Computed values

At the LDA on r2SCAN+rVV10 geometries level, an unsupported (110) thin film of fluorite-structured CeO2 (Fm-3m) with 8 cation layers (surface loading of 1 H2O for every 42 Å² of each face) (remark: not checked against measurements) shows an energy relative to the bulk cubic (fluorite, Fm-3m) phase and free H2O at 0 K of 289.8 meV per cation.